Computed values

InGaZnO4 in the amorphous state, Zn atom (with a share of the trapped electrons; neighbours O at 1.97, 2.01 and 2.14 Å; nearest metal Ga at 2.49 Å; 1.62 Å from the defect) at an O vacancy holding one H (charge -1; as H on metal; the missing O was bonded to 2 Ga and 1 Zn; nearest metals Ga at 1.6 Å, Zn at 1.6 Å, Ga at 1.9 Å, Zn at 3.6 Å and Ga at 3.8 Å) | r2SCAN ΔSCF (remark: not checked against measurements; a learned potential made the glass; metals trap two of the electrons, and in HSE06 such forms are almost never as stable as charge +1; includes a lasting rearrangement of the glass; without the cell's charged background, about 0.2 eV higher per unit of positive charge) | Zn 2p XPS binding energy shift vs. the mean over Zn atoms in the defect-free film 0.02 eV